DFT results

| formula | space group | system | functional | remark | result |
|---|---|---|---|---|---|
| Y5TaMo2O16 | P2/c | temperature: 300 | r2SCAN | - | lattice thermal conductivity along c at 300 K by the Boltzmann equation in r2SCAN 2.73 W/(m K) |
| Sr3Ta2O8 | C2/c | (22-1) surface | r2SCAN | - | surface energy 0.7 J/m2 |
| cubic Ba4Hf3O12Ta | Im-3m | - | r2SCAN | - | shear modulus 98 GPa; Young's modulus 249 GPa |
| cubic N4Zr3 | - | temperature: 300, doping: 20 | r2SCAN | - | complexity factor with 10²⁰ electrons per cm³ at 300 K 1.8; ratio of the best axis's peak power factor with electrons at 300 K to the worst axis's at that doping 1.0; complexity factor with 10²⁰ holes per cm³ at 300 K 2.2; ratio of the best axis's peak power factor with holes at 300 K to the worst axis's at that doping 1.0 |
| rhombohedral Mg2O6SbTl | R-3 | - | r²SCAN+rVV10 | - | calculated band gap 2.1 eV |
| monoclinic AlCs5O4 | C2/c | - | r2SCAN | - | calculated band gap 2.3 eV |
| hexagonal CaPd5 | P6/mmm | - | isotropic Eliashberg theory in r²SCAN | - | superconducting temperature by isotropic Eliashberg theory 0.3 K |
| GeAs2Te4 | R-3m | - | r²SCAN+rVV10 | - | volume 27 Å³/atom |
| monoclinic MgN6Zr4 | C2/m | - | PBEsol | - | calculated band gap 0.6 eV |
| Sr2MgZn(CN2)4 | Pban | - | r²SCANh | without LO-TO splitting | top optical phonon 2262 cm-1 |
| tetragonal CoCuHf2Sn2 | P-42c | - | Boltzmann equation in r²SCAN | - | ratio of the best direction's lattice thermal conductivity to the worst's at 300 K by the Boltzmann equation in r2SCAN 1.05; lattice thermal conductivity in its worst direction at 300 K by the Boltzmann equation in r2SCAN 11.46 W/(m K); mean width of the phonons, as a share of their frequency, at 300 K by the Boltzmann equation in r2SCAN 0.58 %; mean lattice thermal conductivity in r2SCAN at 300 K 11.6 W/(m K) |
| trigonal ordered MgHf1.5Ti0.5CoNi2Sb3 | P3m1 | - | r2SCAN | - | bulk modulus 124 GPa |